Computed values

Q: What does r2SCAN on r2SCAN+rVV10 geometries give for a surface Cu atom (bonded to 9 Cu, and to F of the adsorbate; level with the adsorbate-free surface's top heavy atom; one of 6 alike) beside reacted XeF2 (split into Xe (with no bond to the surface) and 2 × F (on Cu)) on bare Cu(111) (coverage 1.14 per nm²) (remark: other products may be lower)?
A: The initial-state Bader charge of Cu (no core hole) is 0.19 e and the QTAIM charge of Cu in the presence of the core hole, including the hole's charge is 0.68 e.